Crystal; Symmetry; Functional; Remark; Mixing enthalpy with respect to F4̄3m ScZrRuIr and F4̄3m ScHfRuIr [meV per atom]
Sc3HfZr2Ru3Ir3; Imm2; DFT (LDA); doubtful: it includes the strain energy of another functional's geometry; 0.466